formula; symmetry; system; functional; remark; log₁₀ c_eq (dissolved O atoms per host atom, T = 100 °C)
NbSi₂; #180; interstitial O (Oᵢ), O₂ partial pressure of 1 bar, provided no compound precipitates; r2SCAN meta-GGA; "not checked against measurements; beyond the dilute limit, so only a formal value"; 0.3